Computed values

Within PBE0-D3(BJ)/SMD//B3LYP-D4, the Si-Si bond-breaking attack of H2F3⁻(aq) on the SiH(SiH3)2-SiH3 cluster model of silicon (with 3 extra explicit water molecules and 1 M etchant, via an associative route) (remark: this method missed its lab check) is found to have a Gibbs energy barrier at 25 °C (largest rise from the reactants or any minimum reached first) of 119.7 kJ/mol and a log10 of the Eyring rate per bond in s⁻¹ (25 °C, 1 mol/L of etchant) of -8.2. Within r²SCAN-D4/SMD//B3LYP-D4, the aqueous cleavage of the Ge-O bond of GeCl3-OGeH3 (a cluster model of GeO2) by F⁻ (3 further explicit waters, etchant at 1 mol/L, an alternative to the lowest path found, associative path) (remark: this method missed its lab check) is found to have a Gibbs energy barrier at 25 °C (largest rise from the reactants or any minimum reached first) of 49.6 kJ/mol. the aqueous cleavage of the Si-H bond of Si(AsH2)(SiH3)(OH)-H (a cluster model of silicon with arsenic) by OH⁻ (1 M etchant, 3 more waters treated explicitly, associative channel, distinct from the lowest-lying path found) was studied in LC-ωPBE-D3(BJ)/SMD//B3LYP-D4 (remark: this method missed its lab check), where its Gibbs energy barrier at 25 °C (largest rise from the reactants or any minimum reached first) equals 61.0 kJ/mol. the cleavage of the Si–N bond of the silicon nitride cluster model Si(NH2)2F-NHSiH3 by H3PO4 in aqueous solution (no further explicit waters, etchant at 1 mol/L, an alternative to the lowest path found, associative path) was studied in LC-ωPBE-D3(BJ)/SMD//B3LYP-D4 (remark: this method missed its lab check; ωB97M-V's Si-N barriers are far below those from measured etch rates), where its Gibbs energy barrier at 25 °C (largest rise from the reactants or any minimum reached first) equals 58.1 kJ/mol. Within PBE0-D3(BJ)/SMD//B3LYP-D4, Si–O bond cleavage in Si(OH)3-OSi(OH)3 (a cluster model of SiO2) by H2O2 in aqueous solution with the reagent's O–O bond left intact (1 M etchant, 3 more waters treated explicitly, associative channel, distinct from the lowest-lying path found) (remark: this method missed its lab check) is found to have a Gibbs energy barrier at 25 °C (largest rise from the reactants or any minimum reached first) of 80.7 kJ/mol. GeH2(SiH3)–SiH3 + H2O (aqueous Ge–Si cleavage assisted by HF, SiGe cluster model) (1 M etchant, +3 explicit H2O, direct reaction, no adduct formed) was studied in ωB97M-V/C-PCM//B3LYP-D4 (remark: this method missed its lab check; ωB97M-V's barriers for Ge and SiGe are far above those from measured etch rates), where its Gibbs energy barrier at 25 °C (largest rise from the reactants or any minimum reached first) equals 194.6 kJ/mol and its log10 of the Eyring rate per bond in s⁻¹ (25 °C, 1 mol/L of etchant) equals -21.3. silicon–hydrogen bond hydrolysis by liquid water for silicon modeled as a SiH(SiH3)2-H cluster (1 further explicit water, in pure water, direct path with no adduct) was studied in ωB97M-V/C-PCM//B3LYP-D4 (remark: this method missed its lab check), where its Gibbs energy barrier at 25 °C (largest rise from the reactants or any minimum reached first) equals 166.7 kJ/mol and its log10 of the Eyring rate per bond in s⁻¹ (25 °C, in pure water) equals -16.4. the aqueous cleavage of the Si-F bond of Si(OSiH3)3-F (a cluster model of fluorinated SiO2) by acid hydrolysis with H3O⁺ (1 M etchant, 3 more waters treated explicitly, associative channel, distinct from the lowest-lying path found) was studied in PBE0-D3(BJ)/SMD//B3LYP-D4 (remark: this method missed its lab check; probably too high, as the hydronium must stay beside the bond), where its Gibbs energy barrier at 25 °C (largest rise from the reactants or any minimum reached first) equals 111.3 kJ/mol. the Hf–O scission reaction between HCl and a water-solvated hafnium silicate cluster (HfF3-OSi(OH)3) (3 additional explicit water molecules, 1 M preassociated etchant, incoming ligand binds to the metal first) was studied in PBE0-D3(BJ)/SMD//B3LYP-D4 (remark: this method missed its lab check; the metal has fewer neighbors than in many solids, so may react far more easily than its film; the metal may hold too few waters; ωB97M-V's barriers on metals are below measured ones; forms with a further bridge, which can be much lower, were left out), where its Gibbs energy barrier at 25 °C (largest rise from the reactants or any minimum reached first) equals 33.3 kJ/mol and its log10 of the Eyring rate per bond in s⁻¹ (25 °C, 1 mol/L of preassociated etchant) equals 7.0. OH⁻-induced rupture of the Si–F bond of Si(OH)F2-F in aqueous media (with 3 extra explicit water molecules and 1 M etchant, via an associative route) was studied in ωB97M-V/C-PCM//B3LYP-D4 (remark: this method missed its lab check), where its Gibbs energy barrier at 25 °C (largest rise from the reactants or any minimum reached first) equals 47.8 kJ/mol and its log10 of the Eyring rate per bond in s⁻¹ (25 °C, 1 mol/L of etchant) equals 4.4. Within ωB97M-V/SMD//B3LYP-D4, the aqueous oxidation of the Si-Ge bond of Si(GeH3)2(OH)-GeH3 (a cluster model of SiGe) by H2O2 (3 further explicit waters, etchant at 1 mol/L, an alternative to the lowest path found, multistep oxidation) (remark: this method missed its lab check; ωB97M-V's barriers for Ge and SiGe are far above those from measured etch rates) is found to have a Gibbs energy barrier at 25 °C (largest rise from the reactants or any minimum reached first) of 98.9 kJ/mol. Within r²SCAN-D4/SMD//B3LYP-D4, the aqueous oxidation of the Si-Si bond of Si(SiH3)F2-SiH3 (a cluster model of silicon) by H2O2 with NH3 (3 further explicit waters, etchant at 1 mol/L, its parts already together, multistep oxidation) (remark: this method missed its lab check) is found to have a Gibbs energy barrier at 25 °C (largest rise from the reactants or any minimum reached first) of 20.7 kJ/mol and a log10 of the Eyring rate per bond in s⁻¹ (25 °C, 1 mol/L of preassociated etchant) of 9.2. the oxidation of the Si-Ge bond in the SiGe cluster model SiH(GeH3)(SiH3)-GeH3 by aqueous peracetic acid (+3 explicit H2O, 1 M etchant, 1-step oxidation) was studied in r²SCAN-D4/SMD//B3LYP-D4 (remark: this method missed its lab check; ωB97M-V's barriers for Ge and SiGe are far above those from measured etch rates), where its Gibbs energy barrier at 25 °C (largest rise from the reactants or any minimum reached first) equals 79.3 kJ/mol and its log10 of the Eyring rate per bond in s⁻¹ (25 °C, 1 mol/L of etchant) equals -1.1. Within r²SCAN-D4/SMD//B3LYP-D4, Si-Si scission by H3PO4(aq) (Si model cluster: SiH(SiH3)(OH)-SiH3) (plus 3 explicit H2O, etchant conc. 1 M, proceeding directly with no adduct on a path other than the lowest found) (remark: this method missed its lab check) is found to have a Gibbs energy barrier at 25 °C (largest rise from the reactants or any minimum reached first) of 106.6 kJ/mol. the aqueous cleavage of the Si-O bond of Si(OH)3-OSiH3 (a cluster model of SiO2) by water (3 further explicit waters, in pure water, an alternative to the lowest path found, associative path) was studied in PBE0-D3(BJ)/SMD//B3LYP-D4 (remark: this method missed its lab check), where its Gibbs energy barrier at 25 °C (largest rise from the reactants or any minimum reached first) equals 79.7 kJ/mol. hydrolytic Si–O scission aided by H2SO4(aq) in the Si(CH3)(OH)2-OSiH3 cluster representing a low-k SiCOH dielectric (associative mechanism, not the lowest pathway located, 3 additional explicit waters, preformed etchant complex at 1 mol/L) was studied in ωB97M-V/C-PCM//B3LYP-D4 (remark: this method missed its lab check), where its Gibbs energy barrier at 25 °C (largest rise from the reactants or any minimum reached first) equals 75.5 kJ/mol. Within ωB97M-V/SMD//B3LYP-D4, the oxidation of the Ge–Si bond in the SiGe cluster model Ge(SiH3)(OH)2-SiH3 by HO2⁻ in water (no extra waters treated explicitly, 1 molar etchant, oxidation in multiple steps) (remark: this method missed its lab check; with so few waters the separated reactants lie too high, so the etchant seems too reactive; ωB97M-V's barriers for Ge and SiGe are far above those from measured etch rates) is found to have a Gibbs energy barrier at 25 °C (largest rise from the reactants or any minimum reached first) of 36.9 kJ/mol and a log10 of the Eyring rate per bond in s⁻¹ (25 °C, 1 mol/L of etchant) of 6.3. Within PBE0-D3(BJ)/SMD//B3LYP-D4, the aqueous cleavage of the Si-O bond of Si(OH)3-OCH3 (a cluster model of deposited SiO2) by HF (with 3 extra explicit water molecules and 1 M etchant, via an associative route) (remark: this method missed its lab check) is found to have a Gibbs energy barrier at 25 °C (largest rise from the reactants or any minimum reached first) of 65.4 kJ/mol and a log10 of the Eyring rate per bond in s⁻¹ (25 °C, 1 mol/L of etchant) of 1.3. aqueous Si-Ge scission with HF2⁻ as the etching species (SiH2(OH)-GeH3 cluster for SiGe) (with 3 extra explicit water molecules and 1 M etchant, via an associative route) was studied in r²SCAN-D4/SMD//B3LYP-D4 (remark: this method missed its lab check; ωB97M-V's barriers for Ge and SiGe are far above those from measured etch rates), where its Gibbs energy barrier at 25 °C (largest rise from the reactants or any minimum reached first) equals 44.5 kJ/mol and its log10 of the Eyring rate per bond in s⁻¹ (25 °C, 1 mol/L of etchant) equals 5.0. F⁻-induced Si–N bond scission in Si(NH2)2(OH)-NHSiH3 (a cluster representing silicon nitride) in water (1 M etchant, 3 more waters treated explicitly, associative channel, distinct from the lowest-lying path found) was studied in ωB97M-V/C-PCM//B3LYP-D4 (remark: this method missed its lab check; ωB97M-V's Si-N barriers are far below those from measured etch rates), where its Gibbs energy barrier at 25 °C (largest rise from the reactants or any minimum reached first) equals 81.4 kJ/mol. Within PBE0-D3(BJ)/SMD//B3LYP-D4, H2SO4-induced splitting of WO2(OH)-OWO2OH (WO3 model cluster) at its W–O bond under aqueous conditions (microsolvated by 3 additional waters, etchant at 1 mol L⁻¹ with its components already associated, alternative to the lowest-energy path found, new group first adds to the metal) (remark: this method missed its lab check; rough, as a constrained structure stands in for a saddle; the metal has fewer neighbors than in many solids, so may react far more easily than its film; the metal may hold too few waters; ωB97M-V's barriers on metals are below measured ones; forms with a further bridge, which can be much lower, were left out) is found to have a Gibbs energy barrier at 25 °C (largest rise from the reactants or any minimum reached first) of 47.9 kJ/mol. Within ωB97M-V/SMD//B3LYP-D4, H3PO4-induced splitting of Ti(OH)3-OTi(OH)3 (TiO2 model cluster) at its Ti–O bond under aqueous conditions (3 additional explicit water molecules, 1 M etchant, pathway in which the metal first binds the incoming group) (remark: this method missed its lab check; rough, as its top isn't a saddle; B3LYP-D4 and ωB97M-V disagree, so the saddle may be misplaced; the metal has fewer neighbors than in many solids, so may react far more easily than its film; the metal may hold too few waters; ωB97M-V's barriers on metals are below measured ones; forms with a further bridge, which can be much lower, were left out) is found to have a Gibbs energy barrier at 25 °C (largest rise from the reactants or any minimum reached first) of 51.4 kJ/mol and a log10 of the Eyring rate per bond in s⁻¹ (25 °C, 1 mol/L of etchant) of 3.8. the hydrolysis of the Si-Si bond in Si(SiH3)2(OH)-SiH3 (a cluster model of silicon) in aqueous solution (2 further explicit waters, in pure water, a second alternative to the lowest path found, direct path with no adduct) was studied in ωB97M-V/SMD//B3LYP-D4 (remark: this method missed its lab check), where its Gibbs energy barrier at 25 °C (largest rise from the reactants or any minimum reached first) equals 120.6 kJ/mol. Within DLPNO-CCSD(T)/CBS//B3LYP-D4 plus ωB97M-V/SMD solvation, NH2O⁻ attack on SiH(SiH3)2-H (a cluster representing silicon) with Si–H cleavage in water (with 3 extra explicit water molecules and 1 M etchant, via an associative route) (remark: this method missed its lab check) is found to have a Gibbs energy barrier at 25 °C (largest rise from the reactants or any minimum reached first) of 82.5 kJ/mol and a log10 of the Eyring rate per bond in s⁻¹ (25 °C, 1 mol/L of etchant) of -1.7. Within LC-ωPBE-D3(BJ)/SMD//B3LYP-D4, the aqueous cleavage of the Si-O bond of Si(OH)2(O⁻)-OSiH3 (a cluster model of SiO2 in an alkali) by HF2⁻ (with 3 extra explicit water molecules and 1 M etchant, via an associative route) (remark: this method missed its lab check; continuum solvation is poor at so high a charge) is found to have a Gibbs energy barrier at 25 °C (largest rise from the reactants or any minimum reached first) of 64.4 kJ/mol and a log10 of the Eyring rate per bond in s⁻¹ (25 °C, 1 mol/L of etchant) of 1.5. the aqueous oxidation of the Si-Si bond of Si(OH)3-SiH3 (a cluster model of silicon) by H2O2 (no further explicit waters, etchant at 1 mol/L, multistep oxidation) was studied in DLPNO-CCSD(T)/CBS//B3LYP-D4 plus ωB97M-V/SMD solvation (remark: this method missed its lab check), where its Gibbs energy barrier at 25 °C (largest rise from the reactants or any minimum reached first) equals 131.2 kJ/mol and its log10 of the Eyring rate per bond in s⁻¹ (25 °C, 1 mol/L of etchant) equals -10.2. the aqueous cleavage of the Si-O bond of Si(OH)-O at a bridgehead of the cage Si(OSiH2O)3SiH (a cluster model of SiO2) by acid hydrolysis with H3O⁺ (1 M etchant, 3 more waters treated explicitly, associative channel, distinct from the lowest-lying path found) was studied in ωB97M-V/C-PCM//B3LYP-D4 (remark: this method missed its lab check; probably too high, as the hydronium must stay beside the bond), where its Gibbs energy barrier at 25 °C (largest rise from the reactants or any minimum reached first) equals 98.2 kJ/mol. Within LC-ωPBE-D3(BJ)/SMD//B3LYP-D4, the aqueous oxidation of the Ge-H bond of GeH(GeH3)2-H (a cluster model of germanium) by HO2⁻ (4 further explicit waters, etchant at 1 mol/L, one-step oxidation) (remark: this method missed its lab check; B3LYP-D4 and ωB97M-V disagree, so the saddle may be misplaced; ωB97M-V's barriers for Ge and SiGe are far above those from measured etch rates) is found to have a Gibbs energy barrier at 25 °C (largest rise from the reactants or any minimum reached first) of 153.9 kJ/mol and a log10 of the Eyring rate per bond in s⁻¹ (25 °C, 1 mol/L of etchant) of -14.2. Si–O bond cleavage by aqueous F⁻ in the low-k organosilicate cluster model Si(CH3)2(OH)-OSi(OH)3 (1 M etchant, +3 explicit H2O, direct reaction, no adduct formed) was studied in ωB97M-V/C-PCM//B3LYP-D4 (remark: this method missed its lab check; a lower path may exist), where its Gibbs energy barrier at 25 °C (largest rise from the reactants or any minimum reached first) equals 105.2 kJ/mol and its log10 of the Eyring rate per bond in s⁻¹ (25 °C, 1 mol/L of etchant) equals -5.6. the aqueous cleavage of the Si-O bond of Si(OSiH3)F2-OSiH3 (a cluster model of SiO2) by HF (no further explicit waters, etchant at 1 mol/L, an alternative to the lowest path found, associative path) was studied in DLPNO-CCSD(T)/CBS//B3LYP-D4 plus ωB97M-V/SMD solvation (remark: this method missed its lab check), where its Gibbs energy barrier at 25 °C (largest rise from the reactants or any minimum reached first) equals 121.0 kJ/mol. Within LC-ωPBE-D3(BJ)/SMD//B3LYP-D4, the aqueous-phase H2O2 oxidation of the SiH2(OH)-SiH2F cluster model of Si at its Si-Si bond (microsolvated by 3 additional H2O, etchant at 1 M, multistep oxidative route, not the lowest identified) (remark: this method missed its lab check) is found to have a Gibbs energy barrier at 25 °C (largest rise from the reactants or any minimum reached first) of 113.1 kJ/mol. the aqueous cleavage of the Si-H bond of Si(SiH3)(NH2)(OH)-H (a cluster model of silicon with nitrogen) by HF2⁻ (1 M etchant, 3 more waters treated explicitly, associative channel, distinct from the lowest-lying path found) was studied in ωB97M-V/C-PCM//B3LYP-D4 (remark: this method missed its lab check), where its Gibbs energy barrier at 25 °C (largest rise from the reactants or any minimum reached first) equals 70.5 kJ/mol.